Computed values

[r2SCAN] CuNi7 (No. 225): real part ε1 of the complex permittivity for 633 nm light = -12, dielectric loss factor ε″ at 633 nm wavelength = 20